DFT results

[r2SCAN meta-GGA] Zn on Al's site near the interface of amorphous Al2O3 on amorphous InGaZnO4, 2.0 Å into the amorphous Al2O3 from interface 2, at a site bonded to 4 O (remark: one site in one model; shallow levels aren't counted): lowest-formation-energy charge state with the Fermi level at the valence band edge of amorphous InGaZnO₄ = 0.00 e, equilibrium defect charge in the n-type limit, E_F = E_C of amorphous InGaZnO₄ = -1 e
[HSE06 hybrid DFT] In on Si's site near the interface of amorphous SiO2 on amorphous InGaZnO4 (model 2), 5.7 Å into the amorphous SiO2 from interface 1, at a site bonded to 4 O (remark: one site in one model; shallow levels aren't counted): lowest-formation-energy charge state with the Fermi level at the valence band edge of amorphous InGaZnO₄ = 1 e, equilibrium defect charge in the n-type limit, E_F = E_C of amorphous InGaZnO₄ = -1 e